Computed values

Formula	Space group	Method	Remark	net spin moment [μ_B/atom]
Ca$_{3}$As$_{2}$P	P$\bar{6}$2m	r²SCAN+rVV10	-	0.00
Ca(ClO$_{2}$)$_{2}$	Ccce	r²SCAN	-	0.00
LiSrN	P4$_{2}$/mmc	optB86b-vdW	-	0.00
KWO$_{2}$N	C2/c	r²SCAN+rVV10	-	0.00
V3S	I-42m	r²SCAN+rVV10	-	0.00
BaLaAgBr$_{6}$	P$\bar{6}$	r²SCAN+rVV10	-	0.00
Mg$_{3}$SbN	Pm$\bar{3}$m	HSE06	-	0.00
RbSbCl$_{6}$	R$\bar{3}$	r²SCAN+rVV10	-	0.00
Rh2Te	Fm-3m	r²SCAN	-	0.00
TeI	C2/m	r²SCAN+D4	-	0.00
NaPtIn	P$\bar{6}$2m	PBE	-	0.00
Ag$_{2}$AuI$_{3}$	P3m1	r²SCAN	-	0.00
Ba$_{4}$AlSi$_{3}$	C2/m	r²SCAN	the magnetic order is undecided	0.06
orthorhombic CsPbCl3	Pnma	r²SCAN+rVV10	-	0.00
CdSn$_{4}$Te$_{5}$	R$\bar{3}$m	r²SCAN+rVV10	-	0.00
Sb$_{2}$OF$_{4}$	Cm	r²SCAN+D3	-	0.00
NaNbB2O6	Cc	r²SCAN+rVV10	-	0.00
Mo$_{2}$BC	Cmcm	r²SCAN+rVV10	-	0.00
Li$_{5}$Al$_{3}$Si$_{2}$P$_{2}$	I$\bar{4}$m2	HSE06	-	0.00
Cs2K7O3I3	P4/mmm	r²SCAN+rVV10	-	0.00
SrBi$_{2}$Al$_{2}$O$_{7}$	C2/m	r²SCAN	-	0.00
CaIrSn2	Cmcm	r²SCAN	-	0.00
LiInSe2	Pna21	r²SCAN+rVV10	-	0.00
Tl2Ge2Se3	R-3m	r²SCAN	-	0.00
TiWTc2	F-43m	r²SCAN	-	0.00
Sc$_{2}$Bi	I4/mmm	PBE	-	0.24
Cs$_{3}$VS$_{4}$	Pnma	r²SCAN+rVV10	-	0.00
TlSeH	P4/nmm	r²SCAN	-	0.00
Li$_{3}$InTe$_{2}$I$_{2}$	R$\bar{3}$m	r²SCAN+rVV10	-	0.00
BaCu$_{2}$SnSe$_{4}$	I222	r²SCAN	-	0.00
MgCu$_{4}$P$_{2}$	R$\bar{3}$m	r²SCAN	-	0.00
Os$_{2}$HfAl	Fm$\bar{3}$m	r²SCAN	-	0.00